Ni21Sn2P6 (Fm-3m): calculated and measured properties

### Density
| source | value | notes |
|---|---|---|
| expt. | 7.996 g/cm³ | C6Cr23 type, single crystal, X-ray density |
| r2SCAN meta-GGA | 8.25 g/cm³ | calculated |

### Lattice constant a
| source | value | notes |
|---|---|---|
| expt. | 11.112 Å | C6Cr23 type |
| expt. | 11.117 Å | T2, C6Cr23 type, powder, X-ray diffraction |
| DFT (PBE) | 11.1 Å | calculated |